[LDA] cotunnite (PbCl2), substitutional tin on the lead site (Sn_Pb), on 1 of 8 sublattice sites (remark: doubtful: it includes the strain energy of another functional's geometry): substitution energy E_sub = 0.47 eV
[r²SCAN] HfTiC2 (R-3m, #166), substitutional oxygen on the carbon site (O_C), on 1 of 14 sublattice sites: substitution energy E_sub = -4.53 eV
[PET-OMAD-S+D3(BJ) (machine-learned potential)] GeSiO4 (P-421m, #113), substitutional tin on the germanium site (Sn_Ge), on 1 of 4 sublattice sites: substitution energy E_sub = 0.91 eV
[PBEsol] GaAl4P5 (I-4, #82), substitutional selenium on the phosphorus site (Se_P) (next to 4 Al), on 1 of 15 sublattice sites: substitution energy E_sub = 0.50 eV
[r²SCAN] Hf3ZrMo2N6 (R3, #146), substitutional sodium on the zirconium site (Na_Zr), on 1 of 4 sublattice sites: substitution energy E_sub = 1.42 eV
[PET-OMat-S (machine-learned potential)] MoGeSi (I4mm, #107), substitutional gallium on the germanium site (Ga_Ge), on 1 of 9 sublattice sites: substitution energy E_sub = -0.08 eV
[PBEsol] Mg2Zn3O5 (Cm, #8), substitutional iron on the zinc site (Fe_Zn) (site 3 of 3), on 1 of 9 sublattice sites: substitution energy E_sub = 1.54 eV
[MACE-MPA-0 (machine-learned potential)] Zr3CN (R3c, #161), substitutional oxygen on the nitrogen site (O_N), on 1 of 6 sublattice sites: substitution energy E_sub = -1.65 eV
[PBEsol] TaNbAsP (Pc, #7), substitutional hafnium on the niobium site (Hf_Nb), on 1 of 8 sublattice sites (remark: doubtful: it includes the strain energy of another functional's geometry): substitution energy E_sub = -0.21 eV
[PBEsol] Mg16ScAl12 (I-43m), Sn substituting for Mg (16-fold site), 1 in 16: substitution energy E_sub = 0.02 eV
[PBE] KNaSe (F-43m, #216), substitutional arsenic on the selenium site (As_Se), on 1 of 8 sublattice sites (remark: doubtful: it includes the strain energy of another functional's geometry): substitution energy E_sub = 2.92 eV
[PET-OMAD-S (machine-learned potential)] GaAl3N2As2 (R3m, #160), substitutional sulfur on the nitrogen site (S_N) (next to 3 Al and 1 Ga), on 1 of 8 sublattice sites: substitution energy E_sub = -0.32 eV
[MACE-MPA-0 (machine-learned potential)] Hf2CO (R-3m, #166), substitutional niobium on the hafnium site (Nb_Hf), on 1 of 14 sublattice sites: substitution energy E_sub = 1.31 eV
[r²SCAN] NbNi3 (Pmmn, #59), substitutional molybdenum on the niobium site (Mo_Nb), on 1 of 8 sublattice sites (remark: doubtful: it includes the strain energy of another functional's geometry): substitution energy E_sub = 0.90 eV
[SCAN] Rb3As (P63/mmc, #194), substitutional silicon on the arsenic site (Si_As), on 1 of 6 sublattice sites (remark: doubtful: it includes the strain energy of another functional's geometry): substitution energy E_sub = 2.83 eV
[MACE-MPA-0 (machine-learned potential)] cubic BP, substitutional oxygen on the phosphorus site (O_P), on 1 of 27 sublattice sites: substitution energy E_sub = -0.13 eV
[PBE] PbTiO3 (Pm), In substituting for Pb, 1 in 6: substitution energy E_sub = 1.04 eV
[LDA] HfZrS4 (P-3m1), P substituting for S (next to 3 Hf), under +1.5% of biaxial strain in the (0001) plane, 1 in 16 (remark: doubtful: it includes the strain energy of another functional's geometry): substitution energy E_sub = 2.68 eV
[PET-OMat-S (machine-learned potential)] Ba2LaRuO6 (R-3, #148), substitutional calcium on the lanthanum site (Ca_La), on 1 of 4 sublattice sites: substitution energy E_sub = 1.76 eV
[PBEsol] InGaSe3 (R32, #155), substitutional zinc on the gallium site (Zn_Ga), on 1 of 6 sublattice sites: substitution energy E_sub = 0.71 eV
[PET-OMat-S (machine-learned potential)] SnSiGe2 (P3m1, #156), substitutional indium on the tin site (In_Sn) (next to 4 Ge), on 1 of 8 sublattice sites: substitution energy E_sub = 0.33 eV
[LDA] TiMoCN (P3m1, #156), substitutional boron on the carbon site (B_C) (site 2 of 2), on 1 of 8 sublattice sites (remark: doubtful: it includes the strain energy of another functional's geometry): substitution energy E_sub = 0.69 eV
[PBE] Ba3N (P63/mcm, #193), substitutional hafnium on the barium site (Hf_Ba), on 1 of 18 sublattice sites: substitution energy E_sub = 0.01 eV
[rev-vdW-DF2] WTaSe2Te2 (P3m1, #156), substitutional bismuth on the selenium site (Bi_Se) (next to 3 W), on 1 of 8 sublattice sites: substitution energy E_sub = 2.07 eV